Zr4Zn3Al (P4/mmm)
functional: GGA-PBEsol
DOS near EF (about ±0.2 eV): 0.727 states/eV per atom
modulus of rigidity (Hill average): 44.13 GPa
E_Hill: 117.0 GPa
elastic stiffness constant C11: 138.3 GPa
elastic stiffness constant C12: 89.86 GPa
elastic stiffness constant C13: 102.8 GPa

RhCu4Zn5 (P4/mmm), (101) surface, 5.8 Å film
functional: vdW-DF-cx
DOS near EF (about ±0.2 eV): 0.398 states/eV per atom